{"compound": "cubic Y2O3", "space_group": "Ia-3", "system": "interstitial H next to interstitial O, charge -1, atom: Y with 1 H at 2.12 Å and 7 O at 2.28 to 2.42 Å, 2.1 Å from the defect", "method": "r2SCAN ΔSCF", "remark": "such values missed their lab check, which had only other elements", "Y 3d core-level shift relative to the same site in the perfect crystal [eV]": -0.21, "Y 3d core-level binding energy shift relative to the average over Y sites in the perfect crystal [eV]": -0.24, "Y 3d initial-state CLS vs. the equivalent site in defect-free bulk [eV]": -0.17, "final-state contribution to the Y 3d core-level shift relative to the same site in the perfect crystal [eV]": -0.04}